HISS gives ScCu3Ga2 (P63/mmc) a density of electronic states g(E) within roughly 0.4 eV on either side of the Fermi level of 0.263 states/eV per atom.

v2-sregTM gives a (110)-oriented Zr4CN surface (I41md) (10.8 Å film) a work function φ of 3.20 eV.

hybrid DFT (HSE06) gives a (110)-oriented ordered Ba0.5Ca1.5Ge surface (Pmc21) (8.6 Å film) a γ_surf of 0.67 J m-2.

BEEF-vdW gives a Sc substitutional on Zr (ScZr) (site 1 of 2) in ZrCuGa (P-6m2) (1 in 12) a density of electronic states g(E) within roughly 0.4 eV on either side of the Fermi level of 0.633 states/eV per atom.

evGW@r2SCAN gives a Na substitutional on Li (NaLi) in lithium niobite (LiNbO2) (12.5% Na) a theoretical width of the largest electronic gap close to EF of 2.727 eV and a theoretical energy gap between occupied and unoccupied states of 2.727 eV.

r2SCAN+rVV10 predicts that Pd substituting for Ir (next to 6 Ga and 7 Ir) in Ir2Ga (P2/m) (1 in 16) has a substitution energy of -0.39 eV.

DFT (LDA) gives TiNb2WAl12 (Cmm2) a density of electronic states g(E) within roughly 0.4 eV on either side of the Fermi level of 0.221 states/eV per atom.

PET-MAD-S 1.6 (machine-learned potential) gives a neutral missing C atom (VC) (site 3 of 3) in Ti6C5O (C2/m) (36-atom cell, from the pure elements) a ΔEf of 1.44 eV.